Computed values

PBEsol predicts that Zn4SiGe3O12 in P-1 has a directional harmonic mean hole mass ⟨1/m_h*⟩⁻¹ of 2.794 m_0, a Hill-averaged shear modulus G_H of 114.5 GPa, a polycrystalline Young's modulus (Hill) of 294.2 GPa, a highest phonon frequency at q = 0 for the cell used in the calculation of 745.6 cm^-1, an energy relative to the composition-weighted average of ZnGeO3 and ZnSiO3 in their Pnma forms of 5.066 meV atom⁻¹ and a ν (Hill average) of 0.284.
TM predicts that Fr2NbSeBr5 in I4mm (remark: doubtful) has a directional harmonic mean hole mass ⟨1/m_h*⟩⁻¹ of 2.078 m_0.
SOGGA gives YGe2NbO6 in Amm2, No. 38 a directional harmonic mean hole mass ⟨1/m_h*⟩⁻¹ of 1.010 m_0.
PBEsol predicts that BaMgS2O8 in R-3, No. 148 (remark: doubtful) has a directional harmonic mean hole mass ⟨1/m_h*⟩⁻¹ of 2.765 m_0.
optB88-vdW gives ScGaAl2N4 in Pm, No. 6 a directional harmonic mean hole mass ⟨1/m_h*⟩⁻¹ of 3.247 m_0.
HSE06 predicts that TlNO2 in P3121 (remark: doubtful) has a directional harmonic mean hole mass ⟨1/m_h*⟩⁻¹ of 1.321 m_0.
LDA predicts that a sheet of Sb2STe2 in R-3m (2 layers) has a directional harmonic mean hole mass ⟨1/m_h*⟩⁻¹ of 0.217 m_0.
PBEsol predicts that Rb4IrO4 in C2/m, No. 12 (remark: doubtful: the gap is so narrow that the bands may be inverted) has a directional harmonic mean hole mass ⟨1/m_h*⟩⁻¹ of 7.095 m_0.